Computed values

When a surface Ti atom (bonded to 5 N, and to N of the adsorbate; 0.1 Å below the adsorbate-free surface's top heavy atom) beside intact adsorbed 1,2,4-triazole on bare TiN(100) surface (at a coverage of 0.86/nm²) is calculated with r2SCAN+rVV10, the min. Ti-N bond distance is 2.08 angstrom, the Ti-N bond length (max) is 2.15 angstrom and the titanium–nitrogen bond distance to the adsorbate is 2.24 angstrom.